Computed values

According to HSE06 hybrid DFT, Rh3Y2Si (10-10) (P63/mmc, no. 194) (14.2 Å film) has a WF of 3.12 eV.

According to v2-sregTM, a (11-20) film of InGaTe (about 8 Å thick, with Y for the outermost In) has a WF of 4.10 eV.

According to v2-sregTM, an Al_Si center (site 2 of 2) in Mg2Si (P-62m, no. 189) (1 in 18) has an average DOS within approximately ±0.4 eV of the Fermi level of 0.229 states/eV per atom.

At the PBEsol+DMFT level, Zn6Ni5Mn (Immm, no. 71) shows a calculated VBM–CBM gap of 0.00 eV.

According to r2SCAN meta-GGA, a v_Na× center in BiNaK2 (P63/mmc, no. 194) (32-atom cell) has a mean radial shift ⟨Δr⟩ of the defect's first neighbours (negative if inward) of 0.127 Å and a largest displacement of a host atom of 0.204 Å.

According to HISS, Na2FrSbS4 (100) (I-42m, no. 121) (7.3 Å film) has an ionization potential of 6.80 eV.

At the MACE-MPA-0 (machine-learned potential) level, a Zn_Ga center in GaHf2C (P63/mmc, no. 194) (1 in 8) shows a substitution energy of 0.58 eV.

At the HSEsol level, GaAg3Pd4 (100) (I4/mmm, no. 139) (6.2 Å film) (remark: doubtful: it includes the strain energy of another functional's geometry) shows a surface formation energy of 1.31 J/m2.

According to DFT-LDA, CuNiLaCa (110) (Amm2, no. 38) (7.1 Å film) has a WF of 3.20 eV.

At the HSE06 hybrid DFT level, Mg4SiGe3P2As6 (P1, no. 1) shows a calculated VBM–CBM gap of 1.91 eV.

At the DFT (PBEsol) level, Cu4Y3Si3Ge (Imm2, no. 44) shows a cell volume per atom of 16.5 A^3/atom.

At the r2SCAN meta-GGA level, a P_Sb center (site 4 of 4) in GaIn5As2Sb4 (Pm, no. 6) (1 in 8) shows an average DOS within approximately ±0.4 eV of the Fermi level of 0.471 states/eV per atom.